First-principles data

Crystal	Symmetry	System	Functional	Remark	Result
aqueous cleavage of the Hf-O bond of Hf(OH)3-OAl(OH)2(H2O) (a cluster model of doped or mixed HfO2) by HF with H3O⁺	-	3 further explicit waters, etchant at 1 mol/L, its parts already together, a path on which the metal first binds the new group	B3LYP-D4/C-PCM	this method missed its lab check; the metal has fewer neighbors than in many solids, so may react far more easily than its film; the metal may hold too few waters; ωB97M-V's barriers on metals are below measured ones; forms with a further bridge, which can be much lower, were left out	Gibbs energy rise at 25 °C (between the two points that set ωB97M-V's barrier) 44.6 kJ/mol
gaseous SiMeBr	-	name: bromo(methyl)silicon	ωB97M-V without VV10//ωB97X-D3(BJ)	not checked against measurements	mean static electronic polarizability 10.1 Å³
interstitial H near the interface of monoclinic HfO2(001) on amorphous SiO2	-	3.4 Å into the amorphous SiO2 from interface 2, bonded to 1 O at charge +1, bonded to 1 Si at charge -1	TASK	one site in one model; its depth differs with its charge; the same calculation in HSE06 missed its lab check	transition level above valence band of monoclinic HfO2 (+1/-1) 3.60 eV
a-InGaZnO (In:Ga:Zn = 2:2:1)	-	Ga atom (bonded to 5 O; 3.25 Å from the defect) at interstitial H (charge -1; as H on metal; nearest metals Ga at 1.6 Å, In at 1.9 Å, Ga at 2.7 Å, Zn at 3.1 Å and Ga at 3.2 Å)	DFT (r2SCAN)	not checked against measurements; a learned potential made the glass; usually not the lowest form at this charge; without the cell's charged background, about 0.2 eV higher per unit of positive charge; with the core hole its sign may differ	initial-state Ga 1s binding-energy shift (relative to its element's mean in the defect-free film) 0.39 eV; initial-state Ga 1s binding-energy shift (relative to the same atom without the defect) -0.11 eV
clean bixbyite In₂O₃(111) surface	-	etch step HF(g) → F (on 2 In) + H (on 1 O) (HF splitting its H-F bond, starting over In and O), 1.78 nm² cell	rev-vdW-DF2//r2SCAN+rVV10	not checked against measurements	reaction energy (from the separated reactants to the product) -1.86 eV
wurtzite AlN with In on 16.7% of the cation sites	-	stress-free, one quasi-random Al40In8N48 cell	DFT (LDA)	-	static permittivity perpendicular to c (at fixed strain) 8.71; static permittivity along c (at fixed strain) 10.12
gas-phase dissociative ionization e⁻ + Co(allyl)(CO)2 → Co(CO)2 + allyl⁺ + 2 e⁻	-	-	r2SCAN-D4//ωB97X-D3(BJ)	not checked against measurements	thermochemical threshold energy at 0 K 11.10 eV
reaction Ru(PhEt)(chd)* → Ru(cyclo[CH2CHCHCHCHCH])(PhEt)* + H* on Ru(0001) precovered with 5.0 H per nm²	-	1.59 nm² cell, PhEt: ethylbenzene, chd: 1,3-cyclohexadiene	harmonic transition-state theory on rev-vdW-DF2	this method missed its lab check on clean surfaces' barriers; the search may have missed a lower arrangement of the layer; any barrier to entering the layer is left out; may be too fast, as any rise to the separated fragments isn't counted	log10 of the reaction probability per collision from the gas (300 °C, if the layer doesn't block it) 0.0
Cu native-oxide surrogate, Cu₂O(100) with 5.6 bridging OH per square nanometer	-	tetraisopropoxohafnium adsorbed, 1.43 nm² cell	r2SCAN+rVV10	crowded by its periodic images; includes a rearrangement of the surface	change in the cell's dipole moment on adsorption (positive if its positive end points outward) 0.34 e Å; zero-point correction to the adsorption energy 0.08 eV; harmonic entropy of adsorption (250 °C, 1 bar) -282 J/(mol K)
an isolated pair of neutral Cr and In atoms	-	lowest electronic state found, head-on collision, by centre-of-mass energy	scalar-relativistic ωB97M-V	not checked against measurements	distance of closest approach (at 1 eV) 2.115 Å; distance of closest approach (at 3 eV) 1.953 Å; distance of closest approach (at 10 eV) 1.680 Å; distance of closest approach (at 30 eV) 1.406 Å; distance of closest approach (at 100 eV) 1.104 Å; distance of closest approach (at 300 eV) 0.838 Å
InGaZnO₄ (IGZO)	P2/m	Hg dopant on a Ga site, Ga and Zn ordered in rows, charge 0, spin 1/2, about Cs symmetry, nucleus: O with 1 Ga at 1.85 Å, 2 Zn at 1.95 to 2.18 Å and 1 Hg at 2.21 Å, 2.88 Å from the atom with the most spin, mean of 2 alike	hybrid DFT (HSE06)	-	principal ¹⁷O hyperfine value (smallest in size) 0.14 MHz; principal ¹⁷O hyperfine value (middle in size) 0.30 MHz; principal ¹⁷O hyperfine value (largest in size) -52.4 MHz; core-polarization part of the isotropic ¹⁷O hyperfine coupling 14.8 MHz
single gas-phase pair of neutral Fe and Rh atoms	-	lowest electronic state found, relative to the separate atoms	scalar-relativistic MP2	not checked against measurements	interaction energy (0.7 Å apart) 541.8 eV; interaction energy (0.8 Å apart) 305.1 eV; interaction energy (0.9 Å apart) 177.7 eV; interaction energy (1 Å apart) 104.3 eV; interaction energy (1.1 Å apart) 60.11 eV
zinc-blende InP	F-43m	vacancy of In, net spin 2 μB at charge -1 and 1 μB at charge -2	DFT (r2SCAN)	the same atoms are lower as another defect; the spin is unsure; the carrier changes its orbital on the way; from an extrapolated curve; such barriers missed their lab check, and real ones can be far lower	Marcus capture barrier (electron capture at charge -1) 0.26 eV; classical capture barrier from the configuration-coordinate curves (hole capture at charge -2) 0.30 eV; Marcus capture barrier (hole capture at charge -2) 0.15 eV
LaNiC₂ (lanthanum nickel carbide)	Amm2	axes a < b < c	PBEsol + Boltzmann transport with electron-phonon scattering	the same calculation in r2SCAN missed its lab check	phonon-limited resistivity at 295 K (along a) 68.0 μΩ cm; phonon-limited resistivity at 295 K (along b) 84.5 μΩ cm; phonon-limited resistivity at 295 K (along c) 89.3 μΩ cm; phonon-limited resistivity at 295 K (from the conductivity's mean over directions) 79.5 μΩ cm; electron mean free path at 295 K, as ρλ over the phonon-limited resistivity 2.02 nm
bare Ge(100) slab with p(2×2) dimer buckling	-	O atom (in O2; bonded to O, and to Ge of the surface; one of 2 alike) of reacted O3 (split into O (on Ge) and O2 (on Ge)), coverage 0.78 per nm²	PBEsol ΔSCF on r2SCAN+rVV10 geometries	other products may be lower; less sure, as electrons probably drifted into a level that the hole pulls down	core-level O 1s binding energy (from the vacuum level of the adsorbate-free surface, calibrated to one measured line) 536.18 eV
aqueous cleavage of the B-O bond of B(OH)2-OPO(OH)2 (a cluster model of borophosphosilicate glass) by water	-	3 further explicit waters, in pure water, associative path	r2SCAN-D4/SMD//B3LYP-D4	this method missed its lab check; the change with temperature is unreliable	log10 of the Eyring rate per bond in s⁻¹ (80 °C, in pure water) 8.6; log10 of the Eyring rate per bond in s⁻¹ (160 °C, in pure water) 9.4
B–F bond rupture in [B(OH)₃-F]⁻ on reaction with OH⁻ under aqueous conditions	-	3 further explicit waters, etchant at 1 mol/L, dissociative path	DLPNO-CCSD(T)/CBS//B3LYP-D4 plus ωB97M-V/SMD solvation	this method missed its lab check; continuum solvation is poor at so high a charge	Gibbs energy barrier at 25 °C (largest rise from the reactants or any minimum reached first) 66.2 kJ/mol; log10 of the Eyring rate per bond in s⁻¹ (25 °C, 1 mol/L of etchant) 1.2
the gas-phase dissociative ionization e⁻ + TiCl4(NCMe) → TiCl4 + MeCN⁺ + 2 e⁻	-	NCMe: acetonitrile	ωB97M-V//ωB97X-D3(BJ)	not checked against measurements	thermochemical threshold energy at 0 K 12.24 eV
amorphous ternary oxide containing gallium and zinc in a mole ratio of 1 to 5	-	O atom (neighbours Zn at 1.93 Å (which has 3 O), Zn at 1.94 Å (4 O), Zn at 2.04 Å (4 O), Zn at 2.10 Å (4 O); 2.91 Å from the defect) at an O vacancy (charge +1; the missing O was bonded to 4 Zn; nearest metals Zn at 1.5 Å, Zn at 2.0 Å, Zn at 2.0 Å, Zn at 2.9 Å and Zn at 3.5 Å)	LAK on r2SCAN geometries	a learned potential made the glass; this form is never the stable one in HSE06	net s spin on the atom (in its PAW sphere) 0.004 electrons; net p spin on the atom (in its PAW sphere) 0.053 electrons
a-InGaZnO (In:Ga:Zn = 10:1:1)	-	O atom (bonded to 4 In; 2.84 Å from the defect) at an O vacancy holding one H (charge -1; as H on metal; the missing O was bonded to 4 In; nearest metals In at 1.7 Å, In at 1.9 Å, In at 2.2 Å, In at 3.1 Å and In at 3.7 Å)	LAK on r2SCAN geometries	such values missed their lab check; a learned potential made the glass; it may ionize in a larger cell; metals trap two of the electrons, and in HSE06 such forms are almost never as stable as charge +1	quadrupole coupling C_Q of ¹⁷O -1.26 MHz
non-crystalline HfO₂ with 6.7 surface OH groups per square nanometer	-	reaction Hf(NMe2)4 → HfC8H24N4(H)* (in which the surface's O-H bond parts, with what it took from the surface in brackets; Hf(NMe2)4 = tetrakis(dimethylamido)hafnium) at a full inhibitor layer of iodoethane (bound by EtI → C2H5* + I*; 1.7 per nm²), 1.19 nm² cell, gas at 10 Pa	transition-state theory on ωB97M-V//r2SCAN+rVV10	not checked against measurements; crowded by its periodic images; from a constrained structure, not a true saddle; one patch of a glass that a learned potential made; other bonds change too; the product can fall back, so it assumes a further step that takes 1 s; with estimated vibrations	log10 of the net rate per site in s⁻¹, ignoring competing reactions (150 °C) 4.0; log10 of the net rate per site in s⁻¹, ignoring competing reactions (250 °C) -0.2; log10 of the net rate per site in s⁻¹, ignoring competing reactions (350 °C) -3.5
three-layer WS₂/MoS₂/WS₂ vdW heterostack with stacking order AbA-BcB-AbA	-	sites lettered from the bottom, anions in capitals, strained to a common lattice	r2SCAN+rVV10	not checked against measurements	share of the conduction band minimum on layer 2 from the bottom 100 %; share of the conduction band minimum on layer 3 from the bottom 0.00 %
bare Mo(110) slab	-	C atom (bonded to 2 H, O and C) of intact adsorbed SiMe3(OEt), coverage 0.89 per nm²	RPBE ΔSCF on r2SCAN+rVV10 geometries	not checked against measurements	core-level C 1s binding-energy shift (relative to C bonded to 2 H, O and C in gaseous SiMe3(OEt), after adding the adsorbate-free surface's work function) -0.95 eV
dicobalt hexacarbonyl tert-butylacetylene adsorbed on amorphous SiO2 with 4.1 OH per nm²	-	coverage 0.69 per nm², intact	r2SCAN+rVV10	one small patch, and a learned potential made the glass; the surface is metastable, as it has a lower form	net Bader charge on the adsorbate 0.02 e; vacuum level shift on adsorption 0.19 eV